Calculated properties

Formula	Symmetry	System	Method	Remark	Calculated E_gap [eV]	experimental value
KFeI4	P-4, tetragonal	-	hybrid DFT (HSE06)	-	2.3	-
Cs2Pb2STe2	C2/m, monoclinic	-	DFT (r2SCAN)	-	1.1	-
Pb2SnS2Te	P-3m1	at 2 GPa	CAM-B3LYP	-	2.6	-
Ga2SeS	P1, triclinic	-	MS0	-	1.7	-
ZrFeRhGa	F-43m, cubic	3 GPa	DFT (r2SCAN)	doubtful: the gap is so narrow that the bands may be crossed or inverted	0.0	-
Rb2MnF5Br	I4mm, tetragonal	-	GW (G0W0@HSE06)	-	5.4	-
TiVMo2N2	Imm2	-	hybrid DFT (HSE06)	-	0.0	-
Au3TaS3Te	R3m, rhombohedral	-	LDA+SOC	-	0.5	-
MgHgO2	R-3m	-	DFT-LDA	-	1.8	-
BeZnS2	P-4m2, tetragonal	-1.5% (001) biaxial strain	TASK	-	4.2	-
Sn5GeSi4C2	Cm, monoclinic	-	rMS-RPBEl	-	0.0	-
ZrRh2Ga	I4/mmm, tetragonal	-	HISS	-	0.0	-
Mg3Sc4Al	P4/mmm, tetragonal	-	hybrid DFT (HSE06)	-	0.0	-
TePI	P3m1	on the lattice of TeAsI	DD-RSH-CAM	-	1.1	-
Sc2ZrGa	P4/mmm	-	hybrid DFT (HSE06)	-	0.0	-
Ag2Al2SO3	Pc, monoclinic	-	DD-RSH-CAM	-	3.3	-
BaYAu2	P4/mmm, tetragonal	-	DFT (r2SCAN)	-	0.0	-
CoIn2Cu	P4/mmm, tetragonal	-	PBEsol+SOC	not the ground state	0.0	-
Mg2TeSe	P4/mmm	-	DFT-LDA	-	0.6	-
CdZnS2	R3m, rhombohedral	shear strain of +3% between the [0001] and [11-20] directions	DFT (r2SCAN)	-	1.8	-
plumbic oxide (PbO2)	Pnnm, orthorhombic	4.5 GPa	hybrid DFT (HSE06)	doubtful	0.3	PbO2 (β, P42/mnm) at ambient pressure: optical gap 1.7 eV
Hf3SnO8	P-43m, cubic	-	hybrid DFT (HSE06)	-	5.8	-
lutetium monosilicide (LuSi)	Cmcm, orthorhombic	-	LDA (VWN)	-	0.0	band gap 0 eV (metallic, no gap)
Ti2Mo2GeSi	P4mm, tetragonal	-	OFR2	-	0.0	-